{"formula": "TiN (100), bare", "case": "(2,4-dimethylpentadienyl)(ethylcyclopentadienyl)ruthenium adsorbed on a full inhibitor layer of butanal (bound by butanal → C4H7O* + ½ H2; 5.6 per nm²), less one molecule per cell,, A = 1.78 nm², P = 10 Pa", "xc": "transition-state theory on r2SCAN+rVV10", "remark": "not checked against measurements; with estimated vibrations", "log10(equilibrium coverage) of the molecularly adsorbed species at 250 °C, as a fraction of sites and with reactions neglected": -8.2}
{"formula": "hydroxylated monoclinic HfO2(001) surface bearing 7.6 bridging OH/nm², after 7.6 OH/nm² were substituted by F", "case": "removal of one surface atom as HfF4(g), 1.05 nm² supercell", "xc": "RPBE//r2SCAN+rVV10", "remark": "not checked against measurements; an upper bound", "energy cost of removal at the easiest site found, with any ligands abstracted from the surface [eV]": 3.52}
{"formula": "bare (-111)-oriented monoclinic ZrO2 surface", "case": "ordered monolayer of the carboxylic acid C9H18O2 (R-COOH → RCOO* + H*, R = octyl, H* on a surface anion)", "xc": "BEEF-vdW on rev-vdW-DF2 geometries", "remark": "this kind of calculation missed its lab check", "coverage Γ with the lowest energy per adsorbed molecule (2.25 or 4.51) [molecules/nm²]": 2.25}
{"formula": "arsenic-doped silicon (Fd-3m) with a substitutional dopant concentration of 7.7×10²⁰ cm⁻³ (1.56 at.%)", "case": "non-SOC calculation, ordered array of neutral impurities, host at its undoped r2SCAN lattice constants", "xc": "LAK on r2SCAN geometries", "remark": "the same calculation in HSE06 missed its lab check", "optical mass m_opt of the unperturbed host bands filled to the same electron concentration [m_e]": 0.375, "bare plasma energy for the same number of electrons in the rigid bands of the undoped host [eV]": 1.69}
{"formula": "amorphous SiC:H dielectric whose H atomic fraction is 42% (represented by Si40C44H60)", "case": "reaction Si-H + HCl → Si-Cl + H2 of one molecule with one Si-H bond, at one 1.49 Å bond picked for a low transition state and for a low product, with the attacked Si bonded to 1 H and 3 C, and the leaving H to 1 Si", "xc": "PBE0-D3(BJ) on r2SCAN+rVV10 geometries", "remark": "not checked against measurements; the glass is a bond-switching model", "energy of the pre-reaction complex relative to the gas-phase molecule and the bare glass [eV]": -0.01}
{"formula": "rutile TiO2", "case": "Cu dopant on a Ti site (Cu_Ti), charge 0, spin 3/2, about C1 symmetry, nucleus: O with 2 Ti at 1.88 to 1.93 Å and 1 Cu at 1.99 Å, 1.99 Å from the atom with the most spin, mean of 3 alike", "xc": "DD-PBE0 on HSE06 geometries", "remark": "a lower, rearranged state exists", "isotropic hyperfine interaction with the oxygen-17 nucleus [MHz]": -16.0, "b(¹⁷O) in A∥ = a + 2b [MHz]": -8.11, "e²qQ/h for ¹⁷O [MHz]": -3.79, "spin-up minus spin-down electron count in the atom's Voronoi cell [electrons]": 0.150}
{"formula": "a Wulff-shaped particle of tetragonal (P42/nmc) Hf0.5Zr0.5O2", "case": "with water at a chemical potential of -1.5 eV from a free molecule's energy at 0 K, from bulk and surface energies alone", "xc": "one-shot HSE06 on r2SCAN+rVV10 orbitals and geometries", "remark": "the same calculation in r2SCAN+rVV10 missed its lab check; rough under about 2 nm", "equivalent sphere diameter below which it is more stable than the monoclinic (P21/c) phase (at that phase's density) [nm]": 0.77}
{"formula": "non-crystalline In–Ga–Zn oxide with [In]:[Ga]:[Zn] = 2:1:1", "case": "O atom (bonded to 2 In and 2 Ga at 1.88 to 2.47 Å), melt-quench model no. 3, without defects", "xc": "r2SCAN with semicore states", "remark": "such values missed their lab check; a learned potential made the glass", "electric quadrupole coupling constant C_Q of the O-17 nucleus [MHz]": -2.54}
{"formula": "gaseous IrCl3Br", "case": "name: bromotrichloroiridium", "xc": "binary-encounter-Bethe (BEB) theory on Hartree-Fock orbitals with an ωB97M-V threshold", "remark": "not checked against measurements; Hartree-Fock's electronic state may differ from DFT's; a ground state's spin is unsure", "total EI cross section (100 eV) [Å²]": 16.0, "total EI cross section (200 eV) [Å²]": 12.7, "total EI cross section (500 eV) [Å²]": 7.39, "total EI cross section (1000 eV) [Å²]": 4.47}
{"formula": "the gas-phase dissociation MoHCl4⁺ (rearranged) → MoCl4 + H⁺", "xc": "ωB97M-V//ωB97X-D3(BJ)", "remark": "not checked against measurements", "reaction energy for dissociation at 0 K [eV]": 6.62}
{"formula": "Cl-atom loss on electron ionization of gaseous IrH2Cl (products: IrH2⁺ + Cl + 2 e⁻)", "xc": "r2SCAN-D4//ωB97X-D3(BJ)", "remark": "not checked against measurements", "thermodynamic threshold energy at 0 K [eV]": 12.35}
{"formula": "dissociation of adsorbed CH3C(C)C into adsorbed CH2C(C)C and H on Ru(10-15)", "xc": "harmonic transition-state theory on optB88-vdW//rev-vdW-DF2", "remark": "the same calculation in rev-vdW-DF2 missed its lab check on barriers", "200 °C forward rate constant, log10(k/s⁻¹)": 6.8, "300 °C forward rate constant, log10(k/s⁻¹)": 7.8, "400 °C forward rate constant, log10(k/s⁻¹)": 8.5, "log10 of the reverse reaction rate per site in s⁻¹ at unit coverages and 300 °C": 6.5}